Task: estimate the PET-OMat-S (machine-learned potential) result for Cu1 Mg1 Se4 Zn2 in I$\bar{4}$2m (under uniaxial strain of +2% in the [100] direction).
Answer: energy relative to the unstrained structure 0.872 meV atom⁻¹ and axial stress under uniaxial loading (tensile positive) 0.580 GPa

Task: estimate the PET-OMAD-S (machine-learned potential) result for Zr$_2$GeC MAX phase (+2.25% biaxial strain in (0001), no Poisson relaxation).
Answer: energy relative to the unstrained structure 15.97 meV atom⁻¹ and average in-plane stress (tensile positive) 6.724 GPa

Q: What does PBEsol give for Br1 Cl6 K1 in C2/m (+1.5% shear deformation between [100] and [010]) (remark: doubtful: it relaxed to a cell whose proportions differ from the given one's by over 8%)?
A: The energy relative to the unstrained structure is 0.061 meV atom⁻¹ and the shear stress is 0.050 GPa.

Task: estimate the SCAN+rVV10 result for GeAs4STe6 in P-3m1 (+1.5% biaxial strain in the (0001) plane).
Answer: energy relative to the unstrained structure 3.574 meV atom⁻¹ and average in-plane stress (tensile positive) 1.459 GPa